We ran DFT-LDA on Pt4Al3Ga (Im-3m) and found that its density of states within about 0.4 eV of the Fermi energy is 0.363 states/eV per atom.
When Ti2Ga (P63/mmc) is calculated with r²SCAN, the density of states within about 0.2 eV of the Fermi energy is 1.070 states/eV per atom, the Voigt–Reuss–Hill shear modulus is 71.58 GPa, the Young's modulus (Voigt–Reuss–Hill average) is 181.3 GPa, the elastic stiffness coefficient c11 is 231.2 GPa, the elastic stiffness coefficient c12 is 115.9 GPa and the elastic stiffness coefficient c13 is 59.16 GPa.
We ran DFT-LDA on Cd8S6SeTe (R3m) (+2% uniaxial strain parallel to [0001]) and found that its calculated bandgap is 0.00 eV.
We ran HSE on TaW5 (P-1) and found that its average volume per atom is 16.1 Å³/atom.
When Rb2AgRhH6 (P-3m1) ((0001) in-plane biaxial strain of -4.5%, no out-of-plane cell relaxation) is calculated with GGA-PBEsol, the elastic strain energy is 10.28 meV per atom and the average in-plane stress (tensile positive) is -2.542 GPa.
When Ti3Sn2S5Se5 (P3m1) (8 GPa) is calculated with rVV10, the density of states within about 0.4 eV of the Fermi energy is 0.307 states/eV per atom.
When Mg2Ni3As (R-3m) is calculated with optB88-vdW, the average volume per atom is 13.8 Å³/atom.
When Ba2MgF6 (I4/mmm) is calculated with B1WC, the calculated minimum vertical band gap is 8.686 eV.
We ran GGA-PBEsol on B4P2AsSb (P-4m2) and found that its ΔHf is -0.06 eV atom⁻¹.
When TaAlAg4 (F-43m) is calculated with GGA-PBEsol, the Poisson's ratio (Hill) is 0.400, the longitudinal wave speed cL in a polycrystal is 4.095 km s⁻¹, the S-wave velocity of the polycrystalline material is 1.671 km s⁻¹ and the θD from the mean sound velocity is 217.5 K.
When Mn4Zn3GaGe4 (Amm2) is calculated with HSE, the magnetic moment is 1.29 μ_B/atom.
We ran MACE-MPA-0+D3(BJ) (machine-learned potential) on Mg2CdZn3S6 (P3m1) and found that its ΔHf is -1.03 eV atom⁻¹.
When VCr2 (I4/mmm) is calculated with GGA-PBEsol, the θD from the mean sound velocity is 573.7 K.
When Ni4CuAl3 (P4/mmm) is calculated with optB86b-vdW, the ΔHf is -0.51 eV atom⁻¹.
We ran r2SCAN+D3(BJ) on Cu2MoBr6 (R-3) (+2.4% biaxial strain in the (0001) plane) (remark: without LO-TO splitting) and found that its highest phonon wavenumber at q = 0 (without LO–TO splitting) is 218 cm-1.
When Sr2TlGa3P4 (Cm) is calculated with SOGGA11, the average volume per atom is 24.3 Å³/atom.
We ran TASK on CdZnGa4O8 (R3m) (keeping the CdZnIn4O8 lattice) and found that its calculated bandgap is 1.70 eV.
We ran DFT-LDA on MgBePb2P2As2 (P1) (remark: doubtful: it includes the strain energy of another functional's geometry) and found that its ΔHf is -0.05 eV atom⁻¹.
When Al6Si5 (R-3c) is calculated with MACE-MPA-0 (machine-learned potential) (remark: without LO-TO splitting), the highest phonon wavenumber at q = 0 (without LO–TO splitting) is 370 cm-1.
We ran r²SCAN on Hf2N (R-3m) and found that its minimum optical phonon frequency ω_min at the Γ point (imaginary modes negative) is 117.6 cm-1.
When KTlCu4Nb2S8 (Pm) is calculated with vdW-DF3-opt2, the calculated bandgap is 1.51 eV.
When TiCu2Al (Fm-3m) (+0.8% equibiaxial strain in (001)) is calculated with HISS (remark: without LO-TO splitting), the highest phonon wavenumber at q = 0 (without LO–TO splitting) is 307 cm-1.
When MgZnSSe (Pmm2) (-1% equibiaxial strain in (001)) is calculated with r²SCAN, the elastic strain energy is 1.029 meV per atom and the average in-plane stress (tensile positive) is -0.701 GPa.
When SnSi4Ge2C (Pm) (+2% biaxial strain in the (001) plane) is calculated with optPBE-vdW, the average volume per atom is 20.8 Å³/atom.
When ScNi5 (F-43m) (+0.8% equibiaxial strain in (111)) is calculated with r²SCAN, the lattice parameter a is 6.633 angstrom, the density is 7.704 g/cc, the average nearest-neighbor distance is 2.455 angstrom, the shortest bond length from Sc to its first coordination sphere is 2.742 angstrom, the longest Sc bond length in the first coordination shell is 2.880 angstrom and the lattice strain perpendicular to the (111) planes is -0.613 %.
When SiGeBi2Se6 (P31m) is calculated with DFT-LDA, the ΔHf is -0.34 eV atom⁻¹.
When KLuPo2 (P63/mmc) is calculated with PET-MAD-S 1.6 (machine-learned potential), the average volume per atom is 36.4 Å³/atom.
We ran GGA-PBEsol on chalcopyrite CuBS2 and found that its maximum zone-centre vibrational frequency of the computational cell is 658.1 cm-1.
We ran r²SCAN on MgCdSnS3 (P3m1) (-0.5% equibiaxial strain in (11-20)) and found that its calculated bandgap is 0.87 eV.
When InGeTe2 (R-3m) (+3% biaxial strain in the (0001) plane) is calculated with PET-OMAD-S (machine-learned potential), the minimum optical phonon frequency ω_min at the Γ point (imaginary modes negative) is 57.26 cm-1.
When Zr3BN (R32) (keeping the Zr3CN lattice) is calculated with r²SCAN, the average nearest-neighbor distance is 2.276 angstrom and the ⟨d⟩ from the B site to its 6 NNs is 2.380 angstrom.
We ran HSE on InVO4 (Pnc2) and found that its calculated minimum vertical band gap is 3.823 eV.